Within r2SCAN + harmonic transition-state theory, a Si dangling bond (backed by three O) near the interface of SiO2 on Si0.75Ge0.25(110) strained to Si (4.3 Å into the amorphous SiO2 from interface 2, total charge 0, reaction: Si-H → bare Si + H on a nearby anion) (remark: one path at one site in one model; the products have a lower arrangement; only H's modes are counted; no tunnelling; the same calculation in HSE06 missed its lab check) is found to have a ratio of reverse rate constants for H and D, k_r(H)/k_r(D), at 125 °C of 4.2 and a ratio of reverse rate constants for H and D, k_r(H)/k_r(D), at 400 °C of 2.5.